Co2IrRu3Ta2 (Pmm2) by SevenNet-0 (machine-learned potential) => formation enthalpy -0.3 eV/atom
Ni4Pt3Co (Imm2), -1% biaxial strain in the (100) plane by PBEsol => a 3.635 angstrom, lattice parameter b 3.672 angstrom, length of lattice vector c 14.62 angstrom, mass per unit volume 14.95 g/cm³, average distance from each atom to its closest neighbor 2.535 angstrom, shortest bond length from Pt to its first coordination sphere 2.516 angstrom